YAuOTe [P3m1]
functional: LDA (VWN)
electronic DOS in a window of about ±0.2 eV centered on the Fermi energy: 0.324 states/eV per atom
mean Fermi velocity ⟨v_F⟩: 2.928 10⁵ m/s

W3MoO12 [I4mm, No. 107], at a pressure of 4 GPa
functional: DFT-r2SCAN
mean atomic volume: 14 Å3/atom

Sn2Si4C3Ge3 [P3m1, No. 156], at a pressure of 4 GPa
functional: DFT (LDA)
electronic DOS in a window of about ±0.4 eV centered on the Fermi energy: 0.271 states/eV per atom

Nb4CN2 [I4/mmm, No. 139], (001) biaxial strain, ε = +0.75%
functional: DFT-r2SCAN
lattice parameter along the a axis: 4.454 Å
lattice constant c: 8.671 Å
crystal density: 7.946 g/cm3
average nearest-neighbor distance: 2.144 Å
minimum first-shell distance around N: 2.168 Å
maximum distance from N to its first-shell neighbors: 2.228 Å